Computed values

[r²SCAN] U2ScLi3Se6 (space group C2/m, No. 12): nearest neighbours (Li–Se) = 2.75 Å, nearest neighbours (Sc–Se) = 2.75 Å, nearest neighbours (U–Se) = 2.92 Å
[r²SCAN] BiSn2Ti8 (space group C2/m, No. 12): nearest neighbours (Ti–Ti) = 2.77 Å, nearest neighbours (Ti–Sn) = 2.79 Å, nearest neighbours (Ti–Bi) = 2.85 Å
[r²SCAN] Th2N2Se (space group P6_3/mmc, No. 194): nearest neighbours (Th–N) = 2.38 Å, nearest neighbours (Th–Se) = 3.18 Å
[r²SCAN] Zn3Rh4Ge (space group I4/mmm, No. 139): nearest neighbours (Rh–Ge) = 2.56 Å, nearest neighbours (Rh–Zn) = 2.56 Å
[r²SCAN] InHfRh2 (space group Fm-3m, No. 225): nearest neighbours (Rh–Hf) = 2.79 Å, nearest neighbours (Rh–In) = 2.79 Å
[r²SCAN] In5Pt (space group I4/mcm, No. 140): nearest neighbours (Pt–In) = 2.75 Å
[r²SCAN] Fe5Ti (space group Cmmm, No. 65): nearest neighbours (Fe–Fe) = 2.45 Å, nearest neighbours (Ti–Fe) = 2.53 Å
[r²SCAN] Y3NiAl3Si2 (space group P-62m): nearest neighbours (Ni–Al) = 2.62 Å, nearest neighbours (Al–Si) = 2.70 Å, nearest neighbours (Y–Ni) = 2.78 Å
[r²SCAN] ZrCs2Ge2O7 (space group C2/c, No. 15): nearest neighbours (Ge–O) = 1.74 Å, nearest neighbours (Zr–O) = 2.08 Å, nearest neighbours (Cs–O) = 3.06 Å
[r²SCAN] Ga3Zn3La (space group P2_1/m, No. 11): nearest neighbours (Zn–Ga) = 2.52 Å, nearest neighbours (Ga–Ga) = 2.55 Å, nearest neighbours (Zn–Zn) = 2.60 Å, nearest neighbours (La–Ga) = 3.14 Å
[r²SCAN] RuV2Nb3 (space group Cmmm, No. 65): nearest neighbours (Nb–Ru) = 2.73 Å, nearest neighbours (Nb–V) = 2.73 Å
[r2SCAN+rVV10] C3H6KO7P (space group P2_12_12_1, No. 19): nearest neighbours (H–O) = 0.99 Å, nearest neighbours (H–C) = 1.09 Å, nearest neighbours (C–O) = 1.22 Å, nearest neighbours (P–O) = 1.49 Å, nearest neighbours (K–O) = 2.66 Å
[r²SCAN] Sr2Au3Ga2 (space group Cmcm): nearest neighbours (Au–Ga) = 2.66 Å, nearest neighbours (Sr–Au) = 3.18 Å
[r²SCAN] Ag2PdY (space group Cmcm, No. 63): nearest neighbours (Pd–Ag) = 2.74 Å, nearest neighbours (Y–Pd) = 2.86 Å
[r2SCAN+rVV10] TmPr2Tl3Te6 (space group C2/m, No. 12): nearest neighbours (Tm–Te) = 3.06 Å, nearest neighbours (Pr–Te) = 3.19 Å, nearest neighbours (Tl–Te) = 3.41 Å
[r2SCAN+rVV10] C9H10ClCuNO3P (space group P-1): nearest neighbours (H–O) = 0.99 Å, nearest neighbours (H–C) = 1.08 Å, nearest neighbours (N–C) = 1.15 Å, nearest neighbours (C–O) = 1.22 Å, nearest neighbours (C–C) = 1.38 Å, nearest neighbours (C–P) = 1.72 Å
[r2SCAN+rVV10] LaAu3(CN)6·3H2O (space group P6_3/mcm, No. 193): nearest neighbours (O–H) = 0.97 Å, nearest neighbours (C–N) = 1.16 Å, nearest neighbours (Au–C) = 1.98 Å, nearest neighbours (La–O) = 2.49 Å
[r2SCAN+rVV10] RhPtTe3 (space group R-3m, No. 166): nearest neighbours (Pt–Te) = 2.60 Å, nearest neighbours (Rh–Te) = 2.64 Å
[r²SCAN] ZnIr5Sc4 (space group P4/mmm, No. 123): nearest neighbours (Ir–Zn) = 2.66 Å, nearest neighbours (Sc–Ir) = 2.74 Å
[r²SCAN] La3Ge2 (space group P4/mbm, No. 127): nearest neighbours (Ge–Ge) = 2.65 Å, nearest neighbours (La–Ge) = 3.23 Å
[r²SCAN] AuNi3Zr8 (space group C222, No. 21): nearest neighbours (Ni–Au) = 2.63 Å, nearest neighbours (Ni–Ni) = 2.63 Å, nearest neighbours (Zr–Ni) = 2.70 Å
[r²SCAN] AlNbPt2 (space group P4/mmm, No. 123): nearest neighbours (Pt–Al) = 2.61 Å, nearest neighbours (Nb–Nb) = 2.87 Å
[r2SCAN+rVV10] CeNI (space group P4/nmm, No. 129): nearest neighbours (Ce–N) = 2.28 Å, nearest neighbours (Ce–I) = 3.42 Å
[r²SCAN] AlAu3Pd4 (space group I4/mmm, No. 139): nearest neighbours (Pd–Al) = 2.70 Å, nearest neighbours (Pd–Au) = 2.70 Å